We ran r²SCAN+rVV10 on a zero-bias junction of FE Hf$_{0.5}$Zr$_{0.5}$O$_{2}$(001) (Pca2_1) with N-terminated TiN(111) on both sides (film: 8 cation layers of ordered alloy, electrodes: rock-salt TiN strained to film, model: abrupt and single-domain, P reference: cubic fluorite, top interface: 1/2 O added per outermost cation, P direction: away from top) (remark: not checked against measurements; an electrode reconstructed; an electrode reconstructed in the reference capacitor; includes any change in the interface's reconstruction) and found that its energy of the oxidized interface relative to the stoichiometric one (uncorrected, referenced to O$_{2}$ at 0 K) is -3.95 eV per O added.